Calculated properties

Formula, Symmetry, System, Functional, Remark, Result
bare Ir(111), -, "band of the bend of CH bonded to two C and Ru (the 5th highest in wavenumber of 6 such; 2 modes per cell) at the reacting site after the step RuCp2 → Ru(C5H5)* + C5H5*, 1.0 nm² cell", rev-vdW-DF2, such values missed their lab check in r2SCAN+rVV10; the product may have lower forms, intensity-weighted mean harmonic frequency 865 cm⁻¹
two-Al-backed O dangling-bond trap near the amorphous Al₂O₃/single-layer MoS₂ interface, -, "1.6 Å into the amorphous Al2O3 from interface 1, total charge 0, reaction: O-H + H′2 → O-H′ + HH′", RPBE, "one path at one site in one model; an end point may not be fully relaxed; more than one step, with one saddle converged; the path dips below its start; not checked against measurements", energy barrier from the initial state to the transition state 1.48 eV
Si on Hf's site near the interface of amorphous HfO2 on amorphous In3GaZn2O8, -, "1.5 Å into the amorphous HfO2 from interface 1, at a site bonded to 6 O", TASK, one site in one model; shallow levels aren't counted, q for E_VBM ≤ E_F ≤ E_CBM in a-In₃GaZn₂O₈ 0.00 e
"third intermediate (INT3) in the aqueous cleavage of the Sc-O bond of Sc(OH)F(H₂O)-OSc(OH)₂(H₂O), a cluster model of Sc₂O₃, by the HF₂⁻ anion", -, "3 further explicit waters, etchant at 1 mol/L, a path on which the metal first binds the new group; at this point: with the bond whole and a new group other than water on the metal", ωB97M-V/SMD//B3LYP-D4, -, Wiberg bond order (WBO) of the scandium–oxygen bond to the leaving group 0.22; net atomic charge of the scandium centre from intrinsic atomic orbitals 1.44 e; IAO charge on the leaving O -0.70 e
aqueous silicon oxynitride etch step in which water breaks the Si-N bond of the model cluster Si(OSiH₃)(NH₂)₂-NHSiH₃ with the help of NH₃, -, "plus 3 explicit H2O, etchant conc. 1 M, proceeding associatively", r2SCAN-D4/SMD//B3LYP-D4, "this method missed its lab check; in ωB97M-V/SMD it lies below a neighboring minimum, so is no barrier from that side", "relative Gibbs energy of TS2 (hydrogen transfer, 25 °C, separated reactants as zero) 31.6 kJ/mol; ΔG(TS3, H transfer) vs. separated reactants at 25 °C 27.4 kJ/mol; relative Gibbs energy of TS5 (H transfer, 25 °C, separated reactants = 0) 23.6 kJ/mol"
hafnium(IV) silicate, I4₁/amd, "P_Si–F_O center, charge +1, spin 1/2, about Cs symmetry, nucleus: P with 3 O at 1.54 Å, part of the defect and with the most spin", PBEsol on HSE06 geometries, this charge is never the stable one, local spin population from Voronoi analysis 0.461 electrons
a-GaZnO (Ga:Zn = 2:1), -, "O atom (bonded to 2 Ga and 1 Zn; 2.98 Å from the defect) at an O vacancy (charge +2; the missing O was bonded to 2 Ga and 1 Zn; nearest metals Zn at 2.4 Å, Ga at 2.5 Å, Ga at 2.8 Å, Ga at 2.9 Å and Zn at 3.3 Å)", r²SCAN, "not checked against measurements; a learned potential made the glass; without the cell's charged background, about 0.2 eV higher per unit of positive charge; with the core hole its sign may differ", initial-state O 1s core-level binding energy shift relative to the O average in the defect-free film 0.02 eV; initial-state oxygen 1s core-electron binding energy minus that of the same atom without the defect 0.21 eV
aqueous [Cr(C2O4)2(H2O)2]⁻, -, "octahedral, quartet, ligand bound by 4 carboxyl O; ligand, in any protonation state: oxalate", B3LYP-D4/C-PCM with no outer waters, a structure keeps a stray imaginary mode, internuclear distance between the most positively charged H and the O bonded to it 0.973 Å; zero point energy E_ZP 273.1 kJ/mol; coordination number of Cr 6
reaction Ti(N(CH3)2)2Cl2* + SiI3* → Ti(N(CH3)2)2Cl* + SiClI3* on Si/Ti-terminated Ti5Si3(0001), -, -, r2SCAN+rVV10//rev-vdW-DF2, "this method puts whole depositions too far uphill; run without spin, with rev-vdW-DF2's change with spin added; the program warned about an electronic state; an adsorbed state has a lower form, perhaps behind a barrier; a pose with a barely broken bond is lower", energy of reaction with all species adsorbed separately 2.41 eV
the reaction HfNF2* + H* → HfNF* + HF* on Hf/N-terminated HfN(100), -, -, rev-vdW-DF2, "this method missed its lab check; freeing the products takes more than this barrier; the path's real top is probably higher; a lower minimum lies just before the saddle; only an estimate, as no saddle converged; a reactant or product has no intact minimum", E_act vs. separately adsorbed reactants 2.58 eV
polar orthorhombic (Pca21) HfO2 with C on 3.12% of the anion sites and compensating vacancies on 3.12% of the O sites, -, "stress-free, Hf32C2O60 cell, single domain, axis 1 the long one and 3 along the polarization as counted from fluorite", PBEsol, not checked against measurements, stiffness tensor element c44 83 GPa; stiffness tensor element c55 84 GPa; stiffness tensor element c66 120 GPa
"p(2×2)-reconstructed Si(100) (initially bare, buckled dimers) after an uptake of 8.5 F atoms nm⁻²", -, "one impact of a neutral 25 eV Ar atom, normal incidence, aim point 0.1 Å from the highest-lying Si, line–atom distances 0.78 Å (F, 1.4 Å above top) and 0.10 Å (Si, at top), 0 K slab, depth = distance below the highest host atom, negative when above", r2SCAN molecular dynamics, "one trajectory, not a mean", nearest-neighbor distance d_NN of the projectile at 93.5 fs 2.95 Å; nearest-neighbor distance d_NN of the projectile at 178.2 fs 2.89 Å; nearest-neighbor distance d_NN of the projectile at 262.2 fs 2.73 Å; nearest-neighbor distance d_NN of the projectile at 387.8 fs 3.07 Å; nearest-neighbor distance d_NN of the projectile at 471.2 fs 3.49 Å